Computed values

Crystal  Symmetry  Method  Energy of formation [eV per atom]
Li<sub>2</sub>HgO<sub>2</sub>  I4/mmm, No. 139  DFT (r2SCAN)  -1.36